Compound; Symmetry; System; Theory; Remark; Result
tetragonal strontium hafnium oxide; -; (110) plane strained biaxially by -0.75%; DFT-PBEsol; -; "energy difference ΔE with respect to the unstrained lattice 1.908 meV/atom; average of the two in-plane principal stresses (tension taken as positive) -3.058 GPa"
2H-carborundum; -; uniaxially strained by +1% along [11-20]; Tersoff (force field); -; "energy difference ΔE with respect to the unstrained lattice 1.567 meV/atom; stress along the uniaxial loading direction (positive for tension) 4.969 GPa"
BaSiF6; R-3m; +3% uniaxial strain along [0001]; DFT (LDA); -; "energy difference ΔE with respect to the unstrained lattice 3.743 meV/atom; stress along the uniaxial loading direction (positive for tension) 3.606 GPa"
trigonal magnesium carbonate (MgCO3); P321; uniaxially strained by +1% along [0001]; PET-MAD-S 1.6 (machine-learned potential); -; "energy difference ΔE with respect to the unstrained lattice 0.428 meV/atom; stress along the uniaxial loading direction (positive for tension) 1.459 GPa"
trigonal Al2InNAs2; P3m1; (0001) plane strained biaxially by +3%; PBEsol+D3(BJ); -; "energy difference ΔE with respect to the unstrained lattice 18.41 meV/atom; average of the two in-plane principal stresses (tension taken as positive) 4.828 GPa"
monoclinic AlZnNi3Ca; P2/m; uniaxial strain ∥ [100]: -1.5%, transverse dimensions constant; PET-OMat-S (machine-learned potential); -; "energy difference ΔE with respect to the unstrained lattice 1.836 meV/atom; stress along the uniaxial loading direction (positive for tension) -2.648 GPa"
monoclinic Ca5B3O9F; Cm; uniaxially strained by -0.75% along [010]; DFT-PBEsol; -; "energy difference ΔE with respect to the unstrained lattice 0.274 meV/atom; stress along the uniaxial loading direction (positive for tension) -0.939 GPa"
cubic ordered Sn0.5Ge2.5N4; F-43m; (001) plane strained biaxially by -0.8%; DFT (LDA); -; "energy difference ΔE with respect to the unstrained lattice 1.519 meV/atom; average of the two in-plane principal stresses (tension taken as positive) -3.016 GPa"
Mg2Si; Fm-3m; -3.6% uniaxial strain along [001]; PET-MAD-S 1.6 (machine-learned potential); -; "energy difference ΔE with respect to the unstrained lattice 10.82 meV/atom; stress along the uniaxial loading direction (positive for tension) -4.594 GPa"
NiAs-type magnesium telluride; P63/mmc; (0001) plane strained biaxially by +0.5%; DFT-r2SCAN; -; "energy difference ΔE with respect to the unstrained lattice 0.447 meV/atom; average of the two in-plane principal stresses (tension taken as positive) 0.539 GPa"
tetragonal B2PAs; P-4m2; uniaxial strain ∥ [100]: -3.6%, transverse dimensions constant; GFN1-xTB (tight binding); -; "energy difference ΔE with respect to the unstrained lattice 19.18 meV/atom; stress along the uniaxial loading direction (positive for tension) -14.19 GPa"
phi-AgIn2; I4/mcm; -4.5% biaxial strain in the (110) plane, other dimensions held; PET-OMAD-S (machine-learned potential); -; "energy difference ΔE with respect to the unstrained lattice 45.39 meV/atom; average of the two in-plane principal stresses (tension taken as positive) -8.653 GPa"
Cs3RbBr4; Cmmm; +3% uniaxial strain along [001]; DFT-r2SCAN; -; "energy difference ΔE with respect to the unstrained lattice 1.312 meV/atom; stress along the uniaxial loading direction (positive for tension) 0.304 GPa"
orthorhombic germanium oxide (GeO2); Pna21; uniaxial strain ∥ [100]: +1%, transverse dimensions constant; r2SCAN+rVV10; -; "energy difference ΔE with respect to the unstrained lattice 0.215 meV/atom; stress along the uniaxial loading direction (positive for tension) 0.467 GPa"
tetragonal BiY2O2; I4/mmm; uniaxially strained by +4.5% along [100]; mBEEF; doubtful; energy difference ΔE with respect to the unstrained lattice 9.877 meV/atom
orthorhombic Ag4CaP2; Cmmm; (001) plane strained biaxially by -0.8%; PET-MAD-S 1.6 (machine-learned potential); -; "energy difference ΔE with respect to the unstrained lattice 0.866 meV/atom; average of the two in-plane principal stresses (tension taken as positive) -0.968 GPa"